1. InGaZnO4 (amorphous, low density, 4.75 g/cm³), O atom (bonded to 1 In and 2 Zn at 1.85 to 2.08 Å), quenched, defect-free, sample ID 2: HSE06 on r2SCAN geometries (remark: such values missed their lab check; a learned potential made the glass) nuclear quadrupole coupling constant C_Q of ¹⁷O 5.98 MHz